Computed values

CsPrS2O8 (Pnna) / r2SCAN / electron band mass 4.60 m0
Cu2Pt9Ta (P4/mmm) / r2SCAN / total DOS at the Fermi energy calculated with SOC 0.96 per eV per atom / cohesive energy including spin-orbit coupling 5.48 eV per atom
AgRhSr2N (P4/mmm) / r2SCAN / spectral width of the indefinite-permittivity range 0.33 eV / average interband dielectric loss factor ε″ over the 800–2500 nm band 9.1
Ru6Ta5Sc (Cmmm), Ru-99 Moessbauer spectrometry / r2SCAN / average isomer shift relative to Ru metal -0.03 mm/s
InCu3S4 (I-42m) / r2SCAN / ε_1 at 633 nm 0.73 / ε″(633 nm) 0.62
Ag2Yb (Imma) / r2SCAN / Yb 5d partial density of states at the Fermi level per eV per Yb atom 0.47 / Yb 4f partial density of states at the Fermi level per eV per Yb atom 0.76 / Ag 4d partial density of states at the Fermi level per eV per Ag atom 0.029
Cd2TlK2F7 (I4/mmm) / r2SCAN / principal component of the electric field gradient at the potassium site -2.08 ×10²¹ V/m² / potassium electric field gradient (EFG) asymmetry parameter 0.00 / K NQCC (absolute value) 3.04 MHz / highest K NQR frequency 1.52 MHz / principal component of the electric field gradient at the thallium site 0.92 ×10²¹ V/m² / thallium electric field gradient (EFG) asymmetry parameter 0.00
C18H26N4O12Zn (P-1) / r2SCAN+rVV10 / calculated energy band gap 3.12 eV